DFT results

[r2SCAN+U] rhombohedral Tl3Fe5O10 (R3): mass density = 7.59 g/cm3, decomposition energy (negative if stable) = 62 meV/atom